Computed values

HfTiCSi [Pm] (ε_biax = +2% in the (100) plane) was studied in PET-OMAD-S (machine-learned potential), where its cell volume per atom equals 14 Å^3/atom.

Within OFR2, Tl2BaPtO4 [I-4m2] (remark: doubtful: a missing or small moment may come from starting with too little spin, or none) is found to have a density of electronic states g(E) within roughly 0.2 eV on either side of the Fermi level of 1.187 states/eV per atom.

C18H10Te4 [P-1] was studied in r²SCAN+D3(BJ), where its cell volume per atom equals 13 Å^3/atom.

Within MACE-MPA-0 (machine-learned potential), Ca3Fe2O5Br2 [I4/mmm] is found to have a Hill shear modulus of 31.02 GPa, a Hill Young's modulus E_H of 75.95 GPa, a C11 of 136.9 GPa, a C12 of 75.70 GPa, a C13 of 16.49 GPa and a C33 of 36.86 GPa.

Ti2V3N5 [P-6m2] was studied in SevenNet-l3i5 (machine-learned potential), where its C44 equals 70.41 GPa, its ν_VRH equals 0.333, its longitudinal wave speed c_L in a polycrystal equals 8.437 km/s, its polycrystalline transverse sound velocity equals 4.222 km/s and its Debye characteristic temperature from elastic data equals 672.7 K.

Within MACE-MPA-0 (machine-learned potential), AuAl8 [I4/mmm] is found to have an E_form of -0.1 eV/atom.

Within r2SCAN meta-GGA, Sr2IrCd2 [C2/m] is found to have a cell volume per atom of 28 Å^3/atom.

IrCoGa2 [P4/mmm] was studied in HSE06 hybrid DFT (remark: doubtful: it includes the strain energy of another functional's geometry), where its E_form equals -0.4 eV/atom.

Mg2SiGeO6 [P1] was studied in HSE06@PBE, where its computed minimum vertical band gap equals 2.514 eV.

Within PET-OMat-S (machine-learned potential), Ba2RhAu [R3m] (remark: without LO-TO splitting) is found to have a highest phonon wavenumber at q = 0 (without LO–TO splitting) of 154 cm⁻¹.

Cr3Fe [Cmcm] (-1.6% biaxial strain in the (001) plane) was studied in MEAM (force field), where its strain energy equals 7.428 meV/atom and its mean in-plane stress (negative in compression) equals -6.512 GPa.

Within OFR2, NaRbLa2O4 [P-6m2] is found to have an E_form of -2.7 eV/atom.

Within PET-OMAD-S+D3(BJ) (machine-learned potential), GeI3 [R-3] (ε_biax = -1.5% in the (10-10) plane) is found to have a strain energy of 1.508 meV/atom and a mean in-plane stress (negative in compression) of -0.477 GPa.

Within rev-vdW-DF2, AsFBr2 [Cm] (constrained to the AsFCl2 lattice) (remark: doubtful) is found to have a conduction-band effective mass of 0.72 m0.

Within CHGNet 0.3.0 (machine-learned potential), CuPt-ordered Ga2PAs [R3m] (at 1 GPa) (remark: without LO-TO splitting) is found to have a highest phonon wavenumber at q = 0 (without LO–TO splitting) of 255 cm⁻¹.

Within r2SCAN meta-GGA, CoNi3Cu2 [P3m1] is found to have a magnetization M of 0.6 μ_B/atom.

vanadium disilicide (VSi2) [I4/mmm] was studied in r²SCAN+D3(BJ), where its density of electronic states g(E) within roughly 0.2 eV on either side of the Fermi level equals 0.371 states/eV per atom and its mean carrier speed at the Fermi energy equals 5.463 10⁵ m/s.

Zr3Hf3GeSi2 [P-62m] was studied in GGA-PBEsol, where its cell volume per atom equals 19 Å^3/atom.

Within optB88-vdW, SiO2 [I41/amd] is found to have a conduction-band effective mass of 0.45 m0. When SiO2 (amorphous) is measured, the electron mass is 0.5 m_e (film, tunnelling effective mass, thermally grown thin oxide, Fowler-Nordheim tunnelling).

Within GFN1-xTB (tight binding), VRh8 [I4/mmm] is found to have a bulk modulus B_0 of 190 GPa.

Ni2AuCuIn2 [P-6m2] was studied in HSE06 hybrid DFT, where its computed energy gap equals 0.0 eV.

Na2LiMnH6 [P-3m1] was studied in DFT-LDA, where its magnetization M equals 0.2 μ_B/atom.

Within MACE-MPA-0 (machine-learned potential), MnCoPd2Cu8 [I4mm] is found to have a cell volume per atom of 13 Å^3/atom.

SrBiFeZrO6 [R3] was studied in GGA-PBEsol (remark: not the ground state; doubtful), where its directional harmonic mean hole mass ⟨1/m_h*⟩⁻¹ equals 1.817 m0.